Computed values

atomistic model 2 of SiO₂ on the (001) surface of silicon, Si atom (bonded to 3 O at 1.60 to 1.77 Å and 1 Si at 2.35 Å; 2.5 Å from the defect's centre; 0.6 Å into the amorphous SiO2 from the interface) at a Si dangling bond (backed by three O) (charge +1; 1.5 Å into the amorphous SiO2 from the interface) in a stack by hybrid DFT (HSE06) (remark: one small model of the interface) → silicon partial atomic charge (IAO scheme, ground state) 1.38 e